Calculated properties

At the DFT-HSE06 level, Cu2SiS3 (Imm2) (remark: doubtful: it includes the strain energy of another functional's geometry) shows an energy relative to the Cc order of 15.78 meV/atom.

According to PET-OMAD-S (machine-learned potential), AlGaSSe<sub>2</sub> (Cm) (Cm order with 71% unlike pairs) has an energy relative to the Cc order of 0.288 meV/atom.

According to DFT-HSE06, HgZn<sub>2</sub>Te<sub>3</sub> (Cm) (Cm order) has an energy relative to the Cc order of 6.098 meV/atom.

According to PET-OMAD-S (machine-learned potential), MgHg2S3 (Cm) (Imm2 order) has an energy relative to the Cc order of -0.233 meV/atom.

At the mBEEF level, CuInSeS (P1) (P1 order with 58% unlike pairs) (remark: doubtful: it includes the strain energy of another functional's geometry) shows an energy relative to the Cc order of 34.21 meV/atom.